crystal & symmetry & functional & remark & K/μ & longitudinal sound velocity vL [km s⁻¹] & shear wave velocity [km s⁻¹] & Debye sound velocity vD [km s⁻¹] & TD [K] & minimum lattice contribution to the thermal conductivity [W m⁻¹ K⁻¹] \\
\hline
InRhDy & P-62m & r²SCAN & metallic, and in good metals electrons carry most of the heat & 3.39 & 3.88 & 1.78 & 2.01 & 217 & 0.55 \\
Na2Ba2B10O17(OH)2 & C2 & r²SCAN & - & 2.12 & 6.43 & 3.46 & 3.86 & 531 & 1.6 \\
ZnLa3Si3 & Imm2 & r²SCAN & metallic, and in good metals electrons carry most of the heat & 1.49 & 5.01 & 2.98 & 3.30 & 338 & 0.72 \\
CuPd8Mo2 & C2/m & r²SCAN & metallic, and in good metals electrons carry most of the heat & 2.65 & 5.12 & 2.57 & 2.88 & 350 & 0.95 \\
Fe2Ni3Rh3 & Pmmm & r²SCAN & metallic, and in good metals electrons carry most of the heat & 2.20 & 5.93 & 3.16 & 3.53 & 454 & 1.3 \\
Mn6Si2B & P-62m & r²SCAN & metallic, and in good metals electrons carry most of the heat & 1.29 & 6.66 & 4.11 & 4.54 & 591 & 1.6 \\
RuSi & C2/m & r²SCAN & metallic, and in good metals electrons carry most of the heat & 2.16 & 7.06 & 3.78 & 4.22 & 539 & 1.5 \\
Fe8NbZr3 & R3m & r²SCAN & metallic, and in good metals electrons carry most of the heat & 1.64 & 5.80 & 3.36 & 3.73 & 455 & 1.2 \\
ScGe & Cmcm & r²SCAN & metallic, and in good metals electrons carry most of the heat & 1.50 & 5.93 & 3.52 & 3.90 & 434 & 1.0 \\
ZnNiLa & C2/m & r²SCAN & metallic, and in good metals electrons carry most of the heat & 2.45 & 3.62 & 1.86 & 2.09 & 227 & 0.55 \\
MnZn2PN4 & I-42m & r²SCAN & - & 2.01 & 7.69 & 4.21 & 4.69 & 634 & 1.8 \\
Ba2Sb2O2Se3 & C2/m & r2SCAN+rVV10 & - & 1.72 & 3.58 & 2.05 & 2.28 & 230 & 0.49 \\
Nb3SeIBr3Cl3 & P3m1 & r2SCAN+rVV10 & - & 1.76 & 3.20 & 1.82 & 2.02 & 204 & 0.44 \\
ZrHfGe & P-62m & r²SCAN & metallic, and in good metals electrons carry most of the heat & 1.64 & 5.06 & 2.94 & 3.26 & 358 & 0.83 \\
O3-RhNaO2 & - & r²SCAN & - & 1.78 & 6.22 & 3.53 & 3.92 & 529 & 1.5 \\
Sr6AsP2N & P21/c & r2SCAN+rVV10 & - & 2.21 & 4.27 & 2.27 & 2.54 & 244 & 0.51 \\
RhMoW & I4mm & r²SCAN & metallic, and in good metals electrons carry most of the heat & 4.22 & 5.26 & 2.23 & 2.52 & 304 & 0.89 \\
Al2Au8Y & C2/m & r²SCAN & metallic, and in good metals electrons carry most of the heat & 5.98 & 3.23 & 1.19 & 1.35 & 153 & 0.45 \\
CrPdAgO4 & Imma & r2SCAN+U & - & 4.17 & 5.73 & 2.44 & 2.76 & 360 & 1.1 \\
CrZnTeO6 & P-31c & r²SCAN & - & 2.36 & 6.25 & 3.25 & 3.64 & 490 & 1.5 \\
RhPt3Ba2O12 & R-3m & r²SCAN & metallic, and in good metals electrons carry most of the heat & 2.21 & 5.20 & 2.76 & 3.09 & 384 & 1.0 \\
C2H6ClCuN7 & P21/c & r2SCAN+rVV10 & - & 2.26 & 3.51 & 1.85 & 2.07 & 283 & 0.85 \\
Ga2PdY8 & C2/m & r²SCAN & metallic, and in good metals electrons carry most of the heat & 2.33 & 4.02 & 2.10 & 2.35 & 233 & 0.51 \\
In3PdCa2 & P63/mmc & r²SCAN & metallic, and in good metals electrons carry most of the heat & 1.70 & 4.16 & 2.39 & 2.66 & 275 & 0.60 \\